Computed values

bare α-Al2O3(0001), ordered monolayer of the carboxylic acid C7HF5O2 (R-COOH → RCOO* + H*, R = pentafluorophenyl, H* on a surface anion), 2.56 molecules per nm², 1 per cell
functional: rev-vdW-DF2
remark: this kind of calculation missed its lab check
monolayer thickness (from the uncoated surface's top atom to the molecules', not counting H): 6.9 Å

clean (10-10) facet of wurtzite-phase ZnO, reaction Zr(NMe2)4 → Zr(NMe2)3* + NMe2* (dissociative adsorption), 1.34 nm² surface cell
functional: r²SCAN+rVV10
remark: this method missed its lab check on barriers; a higher saddle may lie on the way; crowded by its periodic images; the saddle covers only a later part of the step
activation barrier (from the adsorbed state): 0.20 eV
transition-state energy (relative to the separated reactants): -3.96 eV

amorphous GeS2, reaction S-S + H2O → S-OH + H-S of one molecule with one S-S bond, at one 2.06 Å bond picked for a low transition state, with the attacked S bonded to 1 S and 1 Ge, and the leaving S to 1 S and 1 Ge at an angle of 100° to the bond
functional: PBE0-D3(BJ) on r²SCAN+rVV10 geometries
remark: a learned potential made the glass; the highest of 2 saddles
calculated gap of the cell at Γ (at the transition state): 2.70 eV

bare Rh(111), band of the twist of NH2 bonded to N and Rh (mixed with the rock of NH2 bonded to N and Rh; one mode per cell) at the reacting site after the step N2H4 → NHNH2* + H* (N2H4 dissociates at a bond to H), 1.0 nm² cell
functional: r²SCAN+rVV10
remark: not checked against measurements; the product may have lower forms
infrared intensity (per cell, field normal to the surface): 0.0 km/mol

(10-10) face of α-quartz SiO2 carrying 7.6 vicinal silanol groups per nm², etch step (*O)SiF3 + HF(g) → *OH + SiF4(g) (HF breaking the last Si-O back bond; once the site has reacted with 2 HF), 1.31 nm² surface cell
functional: RPBE//r²SCAN+rVV10
remark: not checked against measurements
adsorption energy before reaction (negative if bound): -0.27 eV
reaction energy (from the separated reactants to the separated products): -0.69 eV
reaction energy (from the separated reactants to the adsorbed products, before desorption): -0.37 eV
desorption energy of the gaseous product: -0.31 eV

HfO2(001) (monoclinic, fluorinated, bridging F: 7.6 nm⁻²), O atom (bonded to N, and to Hf of the surface) of intact adsorbed N2O, adsorbate coverage of 0.95 per nm²
functional: r²SCAN ΔSCF on r²SCAN+rVV10 geometries
remark: not checked against measurements; one of several forms of this termination; the surface is metastable, as it has a lower form
core-level O 1s binding-energy shift (relative to O bonded to N in gaseous N2O): -0.24 eV
initial-state part of the O 1s shift (relative to O bonded to N in gaseous N2O): 1.32 eV
final-state (screening) part of the O 1s shift (relative to O bonded to N in gaseous N2O): -1.56 eV

bilayer of WSiGeN4 (N-Si-N-W-N-Ge-N from the bottom) on MoSi2N4 in AbBcBbA BaAcAaB stacking, site order bottom to top, uppercase = anion, coherently strained layers
functional: DFT (LDA)
remark: not checked against measurements
valence band maximum relative to the vacuum above: -5.807 eV
conduction band minimum relative to the vacuum above: -4.472 eV

elementary step Si3H8* → SiH3SiH2SiH2* + H* on the Co/Si-terminated CoSi(100) surface precovered by 2.6 acac nm⁻², 1.56 nm² cell, acac: acetylacetonate
functional: harmonic transition-state theory on RPBE//rev-vdW-DF2
log10 of the backward rate constant in s⁻¹ (300 °C, per site at unit coverages): 13.1
log10 of the reaction probability per collision from the gas (300 °C, if the layer doesn't block it): -8.5